Within r2SCAN with HSE06 band edges, an As interstitial ($\mathrm{As_{i}}$) in trigonal PbAs$_{2}$O$_{6}$ (space group P$\bar{3}$1m) is found to have a no-phonon line energy for hole trapping by the defect in charge state 0 of 2.28 eV, an E$_{rel}$ (h⁺ capture at q = 0) of 1.40 eV, a ⟨ħω⟩ (h⁺ capture, initial q = 0) of 37 meV, a classical activation barrier to radiationless hole capture at a centre of charge 0 of 0.14 eV, an emission maximum assuming radiative hole capture by a center of charge 0 of 0.88 eV and a PL FWHM (300 K, hole capture, initial charge 0) of 0.68 eV. Within DD-RSH-CAM, a S vacancy defect (VS) in tetragonal Ag$_{2}$AlBS$_{4}$ (space group I$\bar{4}$) (remark: further charges may be stable) is found to have an ε(2+/0) − E$_{v}$ of 1.27 eV, an E$_{c}$ − ε(2+/0) of 2.44 eV, an ε(0/-) − E$_{v}$ of 2.96 eV and an E$_{c}$ − ε(0/-) of 0.74 eV.